| Compound | Space group | Case | Method | Remark | Result | lab value |
|---|---|---|---|---|---|---|
| Sn4BiNa11O16 | P2 | - | r2SCAN | - | electronic permittivity by r2SCAN 3.48 | - |
| aluminum titanate | C2/c | without spin polarization | r2SCAN | - | formation energy -3.26 eV per atom | Al2TiO5 (Cmcm): formation enthalpy -2607 kJ/mol, or -3.3775 eV/atom (298 K) |
| CuNi4SrSi3 | Cmcm | double counting: fixed, bands: r2scan, kelvin: 600 | r2SCAN+DMFT at 600 K with a fixed double counting | - | magnetic ions' share of the states at the poorer edge of the gap by DMFT, taken as 0 if there is no gap or a wide band sets it 0.00 % | - |
| VTiLa2O6 | C2/m | (11-1) facet | r2SCAN | may be polar | surface energy 1.49 J/m² | - |
| MgMnO2 | R-3m | - | r2SCAN+U | - | volume 10.1 Å³ per atom | - |
| Mn3Al2SiO12H2 | P2/m | - | r2SCAN+rVV10 | - | net magnetic moment 0.00 μB per atom | - |
| Au2SbSe3 | P-3m1 | - | r2SCAN+rVV10 | - | volume 21.5 Å³ per atom | - |
| Mn3Cu2Se4 | P-43m | - | r2SCAN | - | gain of the lowest order found, collinear or not, over the try's own 11.6 meV per magnetic atom; gain of a non-collinear order with the crystal held 11.2 meV per magnetic atom; angle between the nearest spins that lie on no one line 120 °; gain of a non-collinear order over the lowest collinear one 10.1 meV per magnetic atom; gain of a non-coplanar order over the lowest flat or collinear one 0.0 meV per magnetic atom; lead of the lowest order, collinear or not, over parallel spins 137 meV per magnetic atom | - |
| W2TiO7 | Pbam | - | r2SCAN+U+rVV10 | - | largest atomic moment 0.39 μB; magnetisation 0.00 T; size of the spin polarisation at Fermi level 0.00 %; lead of parallel spins over the best other order -8 meV per magnetic atom | - |
| ScTiPt2 | I4/mmm | - | r2SCAN | - | net magnetic moment 0.00 μB per atom | - |
| In4As2S3 | P63/mmc | - | r2SCAN+rVV10 | - | net magnetic moment 0.00 μB per atom | - |
| CaCSbF | Immm | - | r2SCAN | - | volume 19.6 Å³ per atom | - |